Task: estimate the GGA-PBEsol result for Fe3NiO4 (space group Pmmm) (-2% biaxial strain in the (001) plane).
Answer: longest O–X distance (X = first-shell neighbor) 2.154 Å and εzz (z normal to the (001) plane) 3.077 %

Q: What does MACE-MPA-0 (machine-learned potential) give for ZrMoC₂ (space group P4/mmm)?
A: The E_f is -0.30 eV/atom.

Q: What does PBE0@PBE give for In3AlGa2N6 (space group P31m) (+3% uniaxial strain along [0001], other dimensions held)?
A: The computed E_gap is 1.99 eV.

Task: estimate the PET-OMat-S (machine-learned potential) result for Ga2NP (space group P-4m2).
Answer: V/N 16.0 Å3/atom